DFT results

splitting of RuCl2(CO)2* into RuCl2(CO)* and CO* on the (0001) face of ruthenium with preadsorbed nitrogen at 5.9 × 10¹⁴ cm⁻², in-plane cell area 1.02 nm² by harmonic transition-state theory on RPBE//rev-vdW-DF2 (remark: the barrier may be too high, as the path starts above the reactants' lowest state; the saddle has no imaginary mode on a rigid slab) -> decadic logarithm of the forward rate coefficient in s⁻¹ at 200 °C -3.4, decadic logarithm of the forward rate coefficient in s⁻¹ at 300 °C -0.7, decadic logarithm of the forward rate coefficient in s⁻¹ at 400 °C 1.3
surface reaction CCHO_ads → CCO_ads + H_ads on single-crystal Mo(321) by harmonic transition-state theory on optB88-vdW//rev-vdW-DF2 (remark: the same calculation in rev-vdW-DF2 missed its lab check on barriers) -> decadic logarithm of the forward rate coefficient in s⁻¹ at 200 °C 5.3, decadic logarithm of the forward rate coefficient in s⁻¹ at 300 °C 6.7, decadic logarithm of the forward rate coefficient in s⁻¹ at 400 °C 7.7, common logarithm of the rate constant of the back reaction in s⁻¹ per site, at 300 °C and unit coverages 4.7
reaction (Cp)* → cyclo[CCHCHCHCH]* + H* on Rh(111) precovered with 3.0 I per nm², in-plane cell area 1.01 nm² by harmonic transition-state theory on RPBE//rev-vdW-DF2 -> decadic logarithm of the forward rate coefficient in s⁻¹ at 200 °C 0.9, decadic logarithm of the forward rate coefficient in s⁻¹ at 300 °C 3.1, decadic logarithm of the forward rate coefficient in s⁻¹ at 400 °C 4.6, common logarithm of the rate constant of the back reaction in s⁻¹ per site, at 300 °C and unit coverages 8.7
Ir(cyclo[C(CHCH3)CHCHCHCH])(chd)* dissociation on Ir(211) (forming Ir(chd)* + cyclo[C(CHCH3)CHCHCHCH]*), chd: 1,3-cyclohexadiene by harmonic transition-state theory on r2SCAN+rVV10//rev-vdW-DF2 (remark: the same calculation in rev-vdW-DF2 missed its lab check on barriers; an earlier saddle may be higher; no saddle, and the path may rise further) -> decadic logarithm of the forward rate coefficient in s⁻¹ at 200 °C 11.6, decadic logarithm of the forward rate coefficient in s⁻¹ at 300 °C 11.8, decadic logarithm of the forward rate coefficient in s⁻¹ at 400 °C 11.9, common logarithm of the rate constant of the back reaction in s⁻¹ per site, at 300 °C and unit coverages 4.4